DFT results

* SrCu$_{2}$Se$_{2}$ (strontium copper selenide) (space group P$\bar{3}$m1, no. 164): r2SCAN formation energy per atom -0.98 eV/atom
* ordered K$_{1.5}$Na$_{0.5}$Se (space group P$\bar{4}$m2, no. 115): optB88-vdW formation energy per atom -1.27 eV/atom
* LiAgAl$_{2}$TeSe$_{3}$ (space group Cm, no. 8): PBEsol formation energy per atom -0.70 eV/atom
* Hf$_{3}$Sb$_{2}$ (hafnium antimonide) (space group R$\bar{3}$m, no. 166): PBEsol formation energy per atom -0.37 eV/atom
* KRbLaYTe$_{3}$S (space group Pm, no. 6): r2SCAN formation energy per atom -1.82 eV/atom
* CuBiTe (copper bismuth telluride) (space group Pmn2$_{1}$, no. 31): r2SCAN formation energy per atom 0.00 eV/atom
* CaCdC$_{4}$N$_{4}$S$_{4}$ (space group C2, no. 5): vdW-DF-cx (remark: doubtful: it includes the strain energy of another functional's geometry) formation energy per atom -0.18 eV/atom
* LaInS$_{2}$ (lanthanum indium sulfide) (space group R$\bar{3}$m, no. 166): r2SCAN formation energy per atom -1.47 eV/atom
* Zn2SeTe (space group P3m1): HSE06 (remark: doubtful: it includes the strain energy of another functional's geometry) formation energy per atom -0.71 eV/atom
* LaRhSn$_{3}$ intermetallic (space group I4mm, no. 107): PBEsol formation energy per atom -0.70 eV/atom
* Sc$_{4}$O$_{2}$SbTe (space group P$\bar{6}$m2, no. 187): vdW-DF2 formation energy per atom -1.80 eV/atom
* CdI2-type SiS$_{2}$: rev-vdW-DF2 formation energy per atom -0.69 eV/atom [experiment: SiS2 (Ibam): formation enthalpy = -250.6 kJ/mol (298 K)]